Simulation summary

compound & symmetry & system & functional & result \\
\hline
V$_{2}$Co$_{3}$Cu$_{3}$ & C2/m, monoclinic & -4.5% uniaxial strain along [001] & PBEsol & D(E) averaged from about 0.2 eV below to about 0.2 eV above E$_{F}$ 0.632 states/eV per atom; elastic strain energy 10.64 meV/atom \\
TiSi & Cmmm, orthorhombic & -1% uniaxial strain along [001] & revPBE & D(E) averaged from about 0.2 eV below to about 0.2 eV above E$_{F}$ 0.574 states/eV per atom; average v$_{F}$ 4.667 10⁵ m/s \\